{"compound": "Ge5 Si2 Sn5", "space_group": "P3m1", "system": "antimony incorporated on the germanium sublattice (site 1 of 5), 1 in 15", "method": "DFT-LDA", "remark": "doubtful: it includes the strain energy of another functional's geometry", "substitution energy [eV]": 0.53}
{"compound": "Sn4 Ta1 Ti1", "space_group": "I4/mcm", "system": "zirconium incorporated on the tantalum sublattice, 1 in 4", "method": "mBEEF", "remark": "doubtful: it includes the strain energy of another functional's geometry", "substitution energy [eV]": -0.53}
{"compound": "Ga5AlSn", "space_group": "P4/mmm", "system": "Pb substituting for Sn, 1 in 4", "method": "DFT-LDA", "remark": "doubtful: it includes the strain energy of another functional's geometry", "substitution energy [eV]": 0.08}
{"compound": "Ba1 Cd4 Pt2", "space_group": "P42/mnm", "system": "mercury incorporated on the cadmium sublattice, 1 in 16", "method": "r²SCAN", "substitution energy [eV]": 0.18}
{"compound": "Hf1 Se6 Sn1 Zr1", "system": "platinum incorporated on the zirconium sublattice in a sheet, 1 in 4", "method": "r²SCAN", "substitution energy [eV]": 3.38}
{"compound": "As4 Mg1 Sn2 Zn1", "space_group": "I-4", "system": "indium incorporated on the tin sublattice (site 1 of 2), 1 in 10", "method": "HSE", "substitution energy [eV]": 0.51}
{"compound": "BaCa4Mg", "space_group": "P4/mmm", "system": "Pb substituting for Mg, 1 in 4", "method": "r²SCAN", "substitution energy [eV]": -1.55}
{"compound": "Ge2 P2 Sr1", "space_group": "R-3m", "system": "silicon incorporated on the phosphorus sublattice, 1 in 14", "method": "SevenNet-l3i5 (machine-learned potential)", "remark": "doubtful: it includes the strain energy of another functional's geometry", "substitution energy [eV]": 0.99}
{"compound": "YGaAl2", "space_group": "P4/mmm", "system": "Sn substituting for Al, 1 in 16", "method": "r2SCAN+SOC", "remark": "doubtful: it includes the strain energy of another functional's geometry", "substitution energy [eV]": 0.16}
{"compound": "L21 MnCo2Al", "system": "rhodium incorporated on the cobalt sublattice, 1 in 16", "method": "N12", "remark": "doubtful: it includes the strain energy of another functional's geometry", "substitution energy [eV]": -0.21}
{"compound": "Al1 Pd2", "space_group": "Pnma", "system": "silicon incorporated on the aluminum sublattice, 1 in 8", "method": "GGA-PBEsol", "substitution energy [eV]": 0.33}
{"compound": "YCr4Cu3O12", "space_group": "Im-3", "system": "Mn substituting for Cr, 1 in 8", "method": "r²SCAN", "remark": "doubtful", "substitution energy [eV]": 0.97}
{"compound": "Ca1 Ge1 Pd2 Si1", "space_group": "I4mm", "system": "aluminum incorporated on the silicon sublattice, 1 in 5", "method": "SG4", "substitution energy [eV]": 0.36}
{"compound": "S3 Ti1", "space_group": "P21/m", "system": "tellurium incorporated on the sulfur sublattice (site 2 of 3), 1 in 24", "method": "MACE-MPA-0+D3(BJ) (machine-learned potential)", "remark": "doubtful", "substitution energy [eV]": 0.86}
{"compound": "As3 P2 Sb1 Sc6", "space_group": "P-1", "system": "silicon incorporated on the arsenic sublattice (site 1 of 2), 1 in 9", "method": "SevenNet-0 (machine-learned potential)", "substitution energy [eV]": 1.73}
{"compound": "SnPtS3Se", "space_group": "Cm", "system": "P substituting for Se (next to 3 Sn), 1 in 6", "method": "HSE06+D3(BJ)", "remark": "doubtful: it includes the strain energy of another functional's geometry", "substitution energy [eV]": 2.15}
{"compound": "Co1 Ni1", "space_group": "I41/amd", "system": "platinum incorporated on the cobalt sublattice, 1 in 16", "method": "r2SCAN+rVV10", "substitution energy [eV]": -0.15}
{"compound": "Nb3Au2", "space_group": "I4/mmm", "system": "Ti substituting for Nb (next to 2 Au and 12 Nb), 1 in 15", "method": "PET-OMat-S (machine-learned potential)", "substitution energy [eV]": 0.01}
{"compound": "ordered In0.5Ga0.5N", "space_group": "Cm", "system": "arsenic incorporated on the nitrogen sublattice (site 8 of 8), 1 in 16", "method": "AM05", "remark": "doubtful: it includes the strain energy of another functional's geometry", "substitution energy [eV]": 1.96}
{"compound": "Au3 Cu1 Mg4", "space_group": "R-3m", "system": "palladium incorporated on the gold sublattice (14-fold site), 1 in 12", "method": "GGA-PBEsol", "substitution energy [eV]": -0.22}
{"compound": "L12 CrPt3", "space_group": "Pm-3m", "system": "bismuth incorporated on the platinum sublattice, 1 in 24", "method": "PET-OMat-S (machine-learned potential)", "substitution energy [eV]": 1.33}
{"compound": "Sc2CuSe", "space_group": "P21/m", "system": "N substituting for Se, 1 in 8", "method": "SevenNet-0 (machine-learned potential)", "substitution energy [eV]": -0.19}
{"compound": "B2 RhIn", "system": "magnesium incorporated on the indium sublattice, 1 in 16", "method": "HSE", "substitution energy [eV]": -0.80}
{"compound": "Ag1 Ba4 In1", "space_group": "P4/mmm", "system": "cadmium incorporated on the silver sublattice, 1 in 4", "method": "r²SCAN", "substitution energy [eV]": -0.36}
{"compound": "NaLiPo", "space_group": "P4/nmm", "system": "Zn substituting for Li, 1 in 8", "method": "PET-MAD-S 1.6 (machine-learned potential)", "substitution energy [eV]": 1.68}
{"compound": "Hf3 S7 Te1 Zr1", "space_group": "P3m1", "system": "bismuth incorporated on the zirconium sublattice, 1 in 4", "method": "DFT-LDA", "remark": "doubtful: it includes the strain energy of another functional's geometry", "substitution energy [eV]": 4.38}
{"compound": "inverse Heusler Fe2CoGe", "system": "cadmium incorporated on the germanium sublattice, 1 in 8", "method": "r²SCAN", "remark": "doubtful: it includes the strain energy of another functional's geometry", "substitution energy [eV]": 2.01}
{"compound": "Cd2HgTe3", "space_group": "Cc", "system": "Al substituting for Hg, 1 in 6", "method": "r²SCAN", "remark": "doubtful", "substitution energy [eV]": -0.01}
{"compound": "C15 ZrCo2", "system": "yttrium incorporated on the zirconium sublattice, 1 in 8", "method": "HSE", "remark": "doubtful: it includes the strain energy of another functional's geometry", "substitution energy [eV]": 0.62}
{"compound": "Ga5 Ru1 Y1", "space_group": "P4/mmm", "system": "iron incorporated on the ruthenium sublattice, 1 in 4", "method": "optB88-vdW", "remark": "doubtful: it includes the strain energy of another functional's geometry", "substitution energy [eV]": 0.60}
{"compound": "Pt6AgSn", "space_group": "P4/mmm", "system": "Mg substituting for Ag, 1 in 4", "method": "GGA-PBEsol", "substitution energy [eV]": -2.57}
{"compound": "Bi3 Ir1 O7", "space_group": "Cmcm", "system": "chlorine incorporated on the oxygen sublattice (site 2 of 4), 1 in 28", "method": "r²SCAN", "substitution energy [eV]": 1.67}